{"formula": "IrSn2", "sg": "Fm-3m", "case": "-1.5% biaxial strain in the (110) plane", "xc": "PET-MAD-S 1.6 (machine-learned potential)", "total energy per atom referenced to zero strain [meV/atom]": 4.587, "mean biaxial stress (tension positive) [GPa]": -2.349}
{"formula": "scheelite-type BaWO4", "sg": "I41/a", "case": "+4.5% shear strain between [001] and [110]", "xc": "PET-MAD-S 1.6 (machine-learned potential)", "total energy per atom referenced to zero strain [meV/atom]": 2.822, "tangential stress [GPa]": 1.188}
{"formula": "mu-Nb6Co7", "sg": "R-3m", "case": "+2% uniaxial strain along [0001]", "xc": "PET-OMat-S (machine-learned potential)", "total energy per atom referenced to zero strain [meV/atom]": 4.393, "longitudinal stress in uniaxial tension (+) or compression (−) [GPa]": 5.044}
{"formula": "pseudowollastonite-type strontium metasilicate", "case": "+1.2% uniaxial strain along [010]", "xc": "GGA-PBEsol", "total energy per atom referenced to zero strain [meV/atom]": 0.437, "longitudinal stress in uniaxial tension (+) or compression (−) [GPa]": 0.959}
{"formula": "WS2", "case": "sheet, -0.5% biaxial strain in its plane", "xc": "GFN1-xTB (tight binding)", "total energy per atom referenced to zero strain [meV/atom]": 0.659, "average in-plane stress (tensile positive) [N/m]": -0.715}
{"formula": "scheelite-type yttrium orthovanadate", "case": "+2.4% biaxial strain in the (100) plane, other dimensions held", "xc": "r²SCAN", "remark": "doubtful: two programs disagree under PBEsol", "total energy per atom referenced to zero strain [meV/atom]": 12.96}
{"formula": "Fe6TiGe4Si2", "sg": "P6/mmm", "case": "+1.5% uniaxial strain along [1-100]", "xc": "r²SCAN", "remark": "doubtful: this method may have relaxed the cell to another structure than the given one", "total energy per atom referenced to zero strain [meV/atom]": 1.835, "longitudinal stress in uniaxial tension (+) or compression (−) [GPa]": 2.921}
{"formula": "Sb2SSeTe", "sg": "C2/m", "case": "-3% biaxial strain in the (100) plane, other dimensions held", "xc": "rev-vdW-DF2", "total energy per atom referenced to zero strain [meV/atom]": 18.50, "mean biaxial stress (tension positive) [GPa]": -3.686}